transition-state theory on r²SCAN+rVV10 run on clean TiN(100), reaction RuO4 → RuO3* + O* at a full inhibitor layer of benzaldehyde (bound by benzaldehyde → benzaldehyde*; 2.2 per nm²), less one molecule per cell,, 10 Pa gas pressure, 1.78 nm² cell (remark: not checked against measurements; from a constrained structure, not a true saddle; its electronic state is in doubt; other bonds change too; with estimated vibrations) finished: log10 of the net rate per site in s⁻¹, ignoring competing reactions (150 °C) = 4.3, log10 of the net rate per site in s⁻¹, ignoring competing reactions (250 °C) = 4.3, log10 of the net rate per site in s⁻¹, ignoring competing reactions (350 °C) = 4.2
transition-state theory on r²SCAN+rVV10 run on bare cubic TaN(100), distorted, MoOCl4 adsorbed, A = 1.54 nm² per cell (remark: not checked against measurements; a bond of the adsorbed molecule is much longer than in the gas; a structure isn't fully relaxed; the ideal slab's distortion is peculiar to this cell) finished: Arrhenius activation energy of molecular desorption (250 °C) = 7.61 eV, log10 of the prefactor of molecular desorption in s⁻¹ (250 °C) = 19.4, log10 of the rate constant of molecular desorption in s⁻¹ (150 °C) = -71.3, log10 of the rate constant of molecular desorption in s⁻¹ (250 °C) = -53.9, log10 of the rate constant of molecular desorption in s⁻¹ (350 °C) = -42.2, log10 of the rate constant of molecular desorption in s⁻¹ (450 °C) = -33.7
r²SCAN+rVV10 run on bare (110) face of tungsten, reaction [C4H9S]* + ZrCl4 → Cl* + [C4H9S]ZrCl3* at a full inhibitor layer of butanethiol (bound by BuSH → C4H9S* + ½ H2; 6.1 per nm²), less one molecule per cell,, A = 1.48 nm² per cell (remark: not checked against measurements; the reference layer relaxed to a lower form; the top may be a constrained point on the way into the layer) finished: transition-state energy (relative to the separated reactants) = 0.39 eV
transition-state theory on r²SCAN+rVV10 run on 4H-SiC(0001), with one H on each top Si atom, reaction Si-H* + MoF6 → Si-F* + MoHF5, 0.98 nm² cell, gas at 10 Pa (remark: this method missed its lab check on sticking probabilities; an electron probably moves on adsorption; on the hexagonally stacked one of this polytype's two terraces) finished: log10 of the net rate per site in s⁻¹, ignoring competing reactions (150 °C) = -13.3, log10 of the net rate per site in s⁻¹, ignoring competing reactions (250 °C) = -10.8, log10 of the net rate per site in s⁻¹, ignoring competing reactions (350 °C) = -9.0, log10 of the net rate per site in s⁻¹, ignoring competing reactions (450 °C) = -7.7
transition-state theory on rev-vdW-DF2//r²SCAN+rVV10 run on dried a-SiO2 with strained, exposed Si sites and 1.4 free OH/nm², reaction [C6H5N]H* + Ru(EtCp)2 → [C6H5N]Ru(EtCp)* + EtCpH (Ru(EtCp)2 = bis(ethylcyclopentadienyl)ruthenium) at a full inhibitor layer of aniline (bound by aniline → C6H6N* + H*; 1.4 per nm²), less one molecule per cell,, 10 Pa gas pressure, 1.45 nm² cell (remark: not checked against measurements; crowded by its periodic images; one patch of a glass that a learned potential made; the slab has a lower form; with estimated vibrations) finished: log10 of the net rate per site in s⁻¹, ignoring competing reactions (150 °C) = -25.9, log10 of the net rate per site in s⁻¹, ignoring competing reactions (250 °C) = -21.6, log10 of the net rate per site in s⁻¹, ignoring competing reactions (350 °C) = -18.6
transition-state theory on rev-vdW-DF2//r²SCAN+rVV10 run on bare (10-10) face of ruthenium, MoO2Cl2 adsorbed on a full inhibitor layer of aniline (bound by aniline → C6H6N* + ½ H2; 3.3 per nm²), 10 Pa gas pressure, 0.92 nm² cell (remark: not checked against measurements; its electronic state is in doubt; r2SCAN+rVV10's magnetism here may be an artefact; the inhibitors move aside, over an unknown barrier; with estimated vibrations) finished: log10 of the equilibrium fractional coverage by the intact molecule, ignoring reactions (400 °C) = -6.7
transition-state theory on rev-vdW-DF2//r²SCAN+rVV10 run on OH/H-terminated Si0.5Ge0.5(100) (Si-OH and Ge-H on every dimer, alternating from side to side along the row), reaction O-[C3H9Si]* + MoCl5 → O-MoCl4* + [C3H9Si]Cl at a full inhibitor layer of (dimethylamino)trimethylsilane (bound by SiMe3(NMe2) + H* → SiC3H9* + C2H7N; 3.3 per nm²), less one molecule per cell,, 10 Pa gas pressure, 1.22 nm² cell (remark: not checked against measurements; an electron may have moved between the precursor and the surface; one random arrangement of the alloy; with estimated vibrations) finished: log10 of the rate constant of the reaction from the adsorbed state in s⁻¹ (400 °C) = -5.2
transition-state theory on rev-vdW-DF2//r²SCAN+rVV10 run on amorphous Si3N4 with 4.3×10¹⁴ cm⁻² NH2 and 4.3×10¹⁴ cm⁻² NH, reaction N-H* + Ir(acac)3 → N-Ir(acac)2* + Hacac (Ir(acac)3 = tris(acetylacetonato)iridium), 10 Pa gas pressure, 2.33 nm² cell (remark: this method missed its lab check on sticking probabilities; its edge-sharing tetrahedra may be unusually reactive; one patch of a glass that a learned potential made; the slab has a lower form) finished: log10 of the net rate per site in s⁻¹, ignoring competing reactions (150 °C) = -13.9, log10 of the net rate per site in s⁻¹, ignoring competing reactions (250 °C) = -11.9, log10 of the net rate per site in s⁻¹, ignoring competing reactions (350 °C) = -10.5, log10 of the net rate per site in s⁻¹, ignoring competing reactions (450 °C) = -9.5
transition-state theory on r²SCAN+rVV10 run on bare NiSi(010), in the setting Pnma, whose b is the shortest axis, reaction Ru(EtCp)2 → C14H17Ru* + H* (by C-H scission; Ru(EtCp)2 = bis(ethylcyclopentadienyl)ruthenium) at a full inhibitor layer of aniline (bound by aniline → C6H6N* + H*; 2.7 per nm²), 1.13 nm² cell, gas at 10 Pa (remark: not checked against measurements; from a constrained structure, not a true saddle; the slab has a lower form; the top may be a constrained point on the way into the layer; with estimated vibrations) finished: Arrhenius activation energy of the reaction from the adsorbed state (250 °C) = 1.62 eV, log10 of the prefactor of the reaction from the adsorbed state in s⁻¹ (250 °C) = 13.0, log10 of the rate constant of the reaction from the adsorbed state in s⁻¹ (250 °C) = -2.6, log10 of the reverse rate constant in s⁻¹ (250 °C) = -2.9, log10 of the reaction probability per collision (250 °C) = -12.5
transition-state theory on rev-vdW-DF2//r²SCAN+rVV10 run on amorphous MoO3 with 4.1 OH/nm² (model of the native oxide on Mo), reaction O-[C6H11]* + Hf(NMe2)4 → O-Hf(NMe2)3* + [C6H11]NMe2 (Hf(NMe2)4 = tetrakis(dimethylamido)hafnium) at a full inhibitor layer of 3-hexyne (bound by hexyne + H* → C6H11*; 2.7 per nm²), less one molecule per cell,, 10 Pa gas pressure, 1.46 nm² cell (remark: not checked against measurements; from a constrained structure, not a true saddle; its electronic state is in doubt; one patch of a glass that a learned potential made; with estimated vibrations) finished: log10 of the rate constant of the reaction from the adsorbed state in s⁻¹ (250 °C) = -2.3
r²SCAN+rVV10 run on wurtzite CoO(0001) with 5.7 bridging OH per nm² (a model of cobalt's native oxide), reaction HfCl4 → HfCl3* + Cl* at a full inhibitor layer of 3-hexyne (bound by hexyne + H* → C6H11*; 2.8 per nm²), less one molecule per cell,, 1.40 nm² cell finished: reacting Hf-O distance at the transition state = 1.98 Å, reacting Cl-Co distance at the transition state = 2.32 Å, reacting Hf-Cl distance at the transition state = 3.36 Å
transition-state theory on rev-vdW-DF2//r²SCAN+rVV10 run on bare (111) face of copper, reaction Ru(acac)2(CO)2 → Ru(acac)(CO)2* + acac* (Ru(acac)2(CO)2 = bis(acetylacetonato)dicarbonylruthenium) at a full inhibitor layer of butanethiol (bound by BuSH → C4H9S* + ½ H2; 6.1 per nm²), 10 Pa gas pressure, 1.48 nm² cell (remark: not checked against measurements; a surface atom is drawn up, over an unknown barrier; from a constrained structure, not a true saddle; its electronic state is in doubt; with estimated vibrations) finished: Arrhenius activation energy of the reaction from the adsorbed state (250 °C) = 2.75 eV, log10 of the rate constant of the reaction from the adsorbed state in s⁻¹ (250 °C) = -13.7, log10 of the reaction probability per collision (250 °C) = -30.0
r²SCAN+rVV10 run on Si(100)-(2×1), with one NH2 and one H on each dimer, and every NH2 on the same side of the row, reaction N-H* + MoO2Cl2 → N-MoOCl2(OH)*, 1.18 nm² cell (remark: this method missed its lab check on barriers; a spin crossing wasn't calculated; other bonds change too; the saddle may be that of another motion) finished: activation barrier (from the adsorbed state) = 0.51 eV, transition-state energy (relative to the separated reactants) = -0.71 eV, largest barrier from a minimum on the path itself = 1.14 eV
transition-state theory on rev-vdW-DF2//r²SCAN+rVV10 run on amorphous HfO2 with 6.7 OH/nm², reaction HfCl4 → HfCl4* (between the inhibitors) at a full inhibitor layer of pinacolborane (bound by HBpin + H* → BC6H12O2* + H2; 3.3 per nm²), less one molecule per cell,, 10 Pa gas pressure, 1.19 nm² cell (remark: not checked against measurements; from a constrained structure, not a true saddle; one patch of a glass that a learned potential made; the top may be a constrained point on the way into the layer; with estimated vibrations) finished: log10 of the rate constant of the reaction from the adsorbed state in s⁻¹ (250 °C) = 10.1
transition-state theory on ωB97M-V//r²SCAN+rVV10 run on amorphous Al2O3 with 7.2 OH per nm², reaction O-H* + MoO2(acac)2 → O-MoO2(acac)* + Hacac (MoO2(acac)2 = bis(acetylacetonato)dioxomolybdenum) at a full inhibitor layer of (dimethylamino)trimethylsilane (bound by SiMe3(NMe2) + H* → SiC3H9* + C2H7N; 2.7 per nm²), 1.11 nm² cell, gas at 10 Pa (remark: not checked against measurements; from a constrained structure, not a true saddle; one patch of a glass that a learned potential made; the slab has a lower form; the true top may be higher; with estimated vibrations) finished: log10 of the net rate per site in s⁻¹, ignoring competing reactions (150 °C) = -9.0, log10 of the net rate per site in s⁻¹, ignoring competing reactions (250 °C) = -8.1, log10 of the net rate per site in s⁻¹, ignoring competing reactions (350 °C) = -7.5
transition-state theory on rev-vdW-DF2//r²SCAN+rVV10 (no better than guessing on published processes) run on Si(100)-(2×1), with one Cl on each dimer atom versus amorphous SiO2 with 4.1 OH per nm², initial uptake of (1-ethyl-1,4-cyclohexadiene)(ethylbenzene)ruthenium with no inhibitor, precursor at 10 Pa (remark: this method missed its lab check on sticking probabilities; first steps on ideal surfaces, not a film's selectivity; one patch of a glass that a learned potential made; the limits are for a further step that takes 1 s or no time; the reference surface relaxed to a lower form; the slab has a lower form; this approach missed its lab check on selectivity; uptake on Cl-terminated Si may be too low; uptake on SiO2 is rough) finished: lower limit of log10 of the uptake rate on Cl-terminated Si over that on SiO2 (150 °C) = -21.7, upper limit of log10 of the uptake rate on Cl-terminated Si over that on SiO2 (350 °C) = -7.1
transition-state theory on rev-vdW-DF2//r²SCAN+rVV10 run on bare (001) face of TiSi2 in the C54 structure (Strukturbericht notation), reaction Hf(MeCp)2Me(OMe) → Hf(MeCp)2Me* + OMe* (Hf(MeCp)2Me(OMe) = methoxo(methyl)bis(methylcyclopentadienyl)hafnium), 10 Pa gas pressure, 1.57 nm² cell (remark: this method missed its lab check on sticking probabilities; a lower, reacted state exists; other bonds change too; the product can fall back, so it assumes a further step that takes 1 s; the saddle may be that of another motion; the slab has a lower form) finished: log10 of the net rate per site in s⁻¹, ignoring competing reactions (150 °C) = 4.0, log10 of the net rate per site in s⁻¹, ignoring competing reactions (250 °C) = 2.3, log10 of the net rate per site in s⁻¹, ignoring competing reactions (350 °C) = -0.7, log10 of the net rate per site in s⁻¹, ignoring competing reactions (450 °C) = -2.8
ωB97M-V//r²SCAN+rVV10 run on hydroxylated (0001) face of hexagonal wurtzite ZnO with OH in bridging positions at 5.6 groups per nm², reaction RuCp2 → Ru(C5H5)* + C5H5* (RuCp2 = bis(cyclopentadienyl)ruthenium), A = 1.08 nm² per cell (remark: not checked against measurements; the polar slab has an unscreened field) finished: reaction energy (from the separated reactants to the adsorbed products) = 0.76 eV
transition-state theory on HSE06-D3(BJ)//r²SCAN+rVV10 run on hydroxylated (-111) surface of monoclinic ZrO2, with 4.5 bridging OH groups per nm², MoCl5 adsorbed on a full inhibitor layer of ethanol (bound by EtOH + OH* → C2H5O* + H2O; 4.5 per nm²), less one molecule per cell,, 10 Pa gas pressure, 1.33 nm² cell (remark: not checked against measurements; with estimated vibrations) finished: log10 of the equilibrium fractional coverage by the intact molecule, ignoring reactions (400 °C) = -0.1
rev-vdW-DF2//r²SCAN+rVV10 run on amorphous Si2N2O slab bearing NH2 (1.7 nm⁻²), OH (3.4 nm⁻²) and NH (3.4 nm⁻²), reaction O-H* + Hf(MeCp)2Me(OMe) → O-Hf(MeCp)2Me* + MeOH (Hf(MeCp)2Me(OMe) = methoxo(methyl)bis(methylcyclopentadienyl)hafnium), A = 1.18 nm² per cell (remark: not checked against measurements; its edge-sharing tetrahedra may be unusually reactive; one patch of a glass that a learned potential made; the slab has a lower form) finished: reaction energy (from the separated reactants to the adsorbed products) = -0.55 eV, reaction energy (from the separated reactants to the separated products) = -0.51 eV, desorption energy of the gaseous product = 0.04 eV
optB88-vdW//r²SCAN+rVV10 run on bare (0001) face of cobalt, reaction Hf(OiPr)4 → C12H27HfO4* + H* (by C-H scission; Hf(OiPr)4 = tetraisopropoxohafnium), A = 1.47 nm² per cell (remark: r2SCAN+rVV10 missed its lab check on barriers) finished: activation barrier (from the adsorbed state) = 0.84 eV, transition-state energy (relative to the separated reactants) = -1.41 eV
HSE06-D3(BJ)//r²SCAN+rVV10 run on amorphous WO3 with 4.1 OH/nm² (model of the native oxide on W), reaction O-[C6H11]* + MoO2Cl2 → O-MoOCl2(O[C6H11])* at a full inhibitor layer of 3-hexyne (bound by hexyne + H* → C6H11*; 2.7 per nm²), less one molecule per cell,, A = 1.46 nm² per cell (remark: not checked against measurements; one patch of a glass that a learned potential made) finished: transition-state energy (relative to the separated reactants) = 1.88 eV, activation barrier (from the adsorbed state) = 2.64 eV, reaction energy (from the separated reactants to the adsorbed products) = -0.05 eV
rev-vdW-DF2//r²SCAN+rVV10 run on disordered RuO2 layer on Ru(0001), with 3.8 OH per nm² (a model of ruthenium's native oxide), reaction MoCl5 → MoCl4* + Cl* at a full inhibitor layer of acetylacetone (enol) (bound by Hacac + OH* → C5H7O2* + H2O; 2.5 per nm²), A = 1.57 nm² per cell (remark: not checked against measurements; its electronic state is in doubt; one patch of a glass that a learned potential made) finished: transition-state energy (relative to the separated reactants) = -0.89 eV, activation barrier (from the adsorbed state) = 0.68 eV, shift of the transition-state energy by the inhibitor (inhibited less uninhibited surface, each at its best site) = 0.86 eV, reaction energy (from the separated reactants to the adsorbed products) = -1.90 eV
transition-state theory on optB88-vdW//r²SCAN+rVV10 run on amorphous TiO2 with 4.1 OH/nm², reaction Ru(acac)2(CO)2 → Ru(acac)2(CO)* + CO (Ru(acac)2(CO)2 = bis(acetylacetonato)dicarbonylruthenium), 10 Pa gas pressure, 1.46 nm² cell (remark: r2SCAN+rVV10 missed its lab check on sticking probabilities; a lower, reacted state exists; one patch of a glass that a learned potential made; with estimated vibrations) finished: Arrhenius activation energy of the reaction from the adsorbed state (250 °C) = 1.53 eV, log10 of the rate constant of the reaction from the adsorbed state in s⁻¹ (250 °C) = -1.4, log10 of the reverse rate constant in s⁻¹ (250 °C) = 5.7, log10 of the reaction probability per collision (250 °C) = -8.8
transition-state theory on optB88-vdW//r²SCAN+rVV10 run on amorphous Ta2O5 with 4.7 OH per nm², carrying the product of O-H* + Mo(NMe2)4 → O-Mo(NMe2)3* + HNMe2 (with further changes of bonds), H2 adsorbed, 10 Pa gas pressure, 1.27 nm² cell (remark: not checked against measurements; one patch of a glass that a learned potential made; the precursor's own reaction is doubtful; the slab has a lower form) finished: log10 of the equilibrium fractional coverage by the intact molecule, ignoring reactions (250 °C) = -7.5
rev-vdW-DF2//r²SCAN+rVV10 run on Ge(100)-2×1:H, with a single H on every dimer atom, reaction Ge-H* + SiHCl3 → Ge-SiHCl2* + HCl, A = 1.28 nm² per cell (remark: r2SCAN+rVV10 missed its lab check on barriers) finished: activation barrier (from the adsorbed state) = 1.55 eV, transition-state energy (relative to the separated reactants) = 1.28 eV
transition-state theory on r²SCAN+rVV10 run on bare (110) face of molybdenum, reaction InCp → C5H4In* + H* (by C-H scission; InCp = (cyclopentadienyl)indium) at a full inhibitor layer of butanethiol (bound by BuSH → C4H9S* + ½ H2; 5.9 per nm²), 10 Pa gas pressure, 1.54 nm² cell (remark: not checked against measurements; from a constrained structure, not a true saddle; the inhibitors move aside, over an unknown barrier; the top may be a constrained point on the way into the layer; with estimated vibrations) finished: log10 of the prefactor of the reaction from the adsorbed state in s⁻¹ (250 °C) = 12.1, log10 of the rate constant of the reaction from the adsorbed state in s⁻¹ (250 °C) = -17.2